First-principles data

Ni4AgCuSn2 (Pm, No. 6), +4.5% [001]/[010] shear strain by r²SCAN → density of states within about 0.2 eV of the Fermi level 0.571 states/eV per atom